Computed values

crystal; space group; theory; result
PuTiO5; C2/m; r2SCAN shifted to the HSE06 gap; "refractive index at 589 nm (at 16° from a) 2.37; refractive index at 589 nm (at 56° from c) 2.52; refractive index at 589 nm (along b) 3.07"
NiCu5Zn; Cm; r2SCAN meta-GGA; "states at the Fermi level per eV per atom of its element (Ni 3d) 0.75; states at the Fermi level per eV per atom of its element (Cu 3d) 0.11; states at the Fermi level per eV per atom of its element (Zn 3d) 0.009"